[DFT-PBEsol] In2Sc2Cd2O7N (No. 6), intermediate defect pair: minimum distance between the two nitrogen atoms = 3.499 Å
[DFT-PBEsol] Si8C7N (Fmm2), close pair: minimum distance between the two nitrogen atoms = 3.026 Å